Calculated properties

Q: What does r²SCAN+rVV10//rev-vdW-DF2 give for N2H4 adsorbed on Ru(0001) already carrying 11.8 F adatoms per square nanometre (1.02 nm² cell) (remark: the same calculation in rev-vdW-DF2 missed its lab check on clean surfaces)?
A: The binding energy to the surface (negative if bound) is -3.26 eV and the ΔΔE_ads vs. clean surface (positive = weaker binding) is -1.35 eV.

Q: What does r²SCAN+rVV10//rev-vdW-DF2 give for AlH3(N(CH3)3) adsorbed on Al/Co-terminated CoAl(110) precovered with 17.6 Co per nm² (0.91 nm² cell) (remark: the same calculation in rev-vdW-DF2 missed its lab check on clean surfaces; the energy of spin polarization is rev-vdW-DF2's; an adsorbed state may be short-lived; it may split as it lands; the slab's lower magnetic state isn't used)?
A: The binding energy to the surface (negative if bound) is -3.58 eV.

Q: What does rev-vdW-DF2//r²SCAN+rVV10 give for EtSH adsorbed on hydroxylated monoclinic ZrO2(001), with 7.5 bridging OH per nm² (coverage 0.93 per nm², intact) (remark: not checked against measurements)?
A: The ΔE_ads (negative means binding) is -0.76 eV.

Task: estimate the RPBE//rev-vdW-DF2 result for SiHCl3 adsorbed on Ru/Si-terminated CsCl-type RuSi(110) precovered with 3.1 PF3 per nm² (0.97 nm² cell) (remark: the same calculation in rev-vdW-DF2 missed its lab check on clean surfaces).
Answer: binding energy to the surface (negative if bound) 0.32 eV